DFT results

titanium in P6<sub>3</sub>/mmc, No. 194, P at a vacancy trap site, equilibrium vacancies, 1 bar PH<sub>3</sub> + 1 bar H<sub>2</sub>, compound formation excluded by PBEsol on rescaled r2SCAN geometries (remark: not checked against measurements; beyond the dilute limit, so only a formal value) => log10 of the phosphorus solubility (atoms per host atom) at 100 °C 30.2, log10 of the phosphorus solubility (atoms per host atom) at 400 °C 17.3, log10 of the phosphorus solubility (atoms per host atom) at 800 °C 11.5